1. free sheet of graphene, recoil ejection of C from the surface, kick along the outward normal to the C atom, which has 3 C-C bonds to the surface and is outermost, 3.91 nm² cell at 0 K: r2SCAN molecular dynamics (remark: not checked against measurements) outward kinetic energy of escaped carbon (estimated, 21.82 eV recoil) 1.66 eV